DFT results

At the DFT (PBEsol) level, BaSrTi2O6 [Fm-3m] shows a formation energy of -3.2 eV/atom.
At the DFT (PBE) level, ScFe2Ge2 [Pbcm] shows a formation energy of -0.5 eV/atom.
According to DFT (PBE), Fe2Co4SbSi [R-3m] has a formation energy of -0.2 eV/atom.
According to DFT (PBE), MgTaO3 [Pm-3m] has a formation energy of -2.2 eV/atom.
At the DFT (r2SCAN) level, NaPt3Al [P6/mmm] shows a formation energy of -0.7 eV/atom.
According to TPSS, thortveitite-type In2Si2O7 (remark: doubtful: it includes the strain energy of another functional's geometry) has a formation energy of -2.3 eV/atom.
According to MACE-MPA-0 (machine-learned potential), Si3As4 [Fd-3m] has a formation energy of 0.1 eV/atom.
According to PBEsol+D3(BJ), Mg2Zn3O5 [R3m] (remark: doubtful: it includes the strain energy of another functional's geometry) has a formation energy of -2.0 eV/atom.
At the MACE-MPA-0+D3(BJ) (machine-learned potential) level, ordered Hf0.5Zr0.5SiO4 [I-4] shows a formation energy of -3.3 eV/atom.
At the PET-OMat-S (machine-learned potential) level, Ir2TlSn2 [P-3m1] shows a formation energy of 0.0 eV/atom.
According to SevenNet-0 (machine-learned potential), Ca2PbF6 [P-3m1] has a formation energy of -3.4 eV/atom.
According to DFT (r2SCAN), MgBe2As2 [P-3m1] (remark: doubtful: it includes the strain energy of another functional's geometry) has a formation energy of -0.4 eV/atom.
At the PET-OMat-S (machine-learned potential) level, ordered AlP0.6As0.4 [Cm] shows a formation energy of -0.6 eV/atom.
At the rSCAN level, ScSb3SeTe5 [Cm] (remark: doubtful: it includes the strain energy of another functional's geometry) shows a formation energy of -0.4 eV/atom.
According to PET-OMAD-S (machine-learned potential), MgAg2In [Fm-3m] has a formation energy of -0.2 eV/atom.
According to DFT (r2SCAN), GaB2N2P [Imm2] (remark: doubtful: it includes the strain energy of another functional's geometry) has a formation energy of -0.6 eV/atom.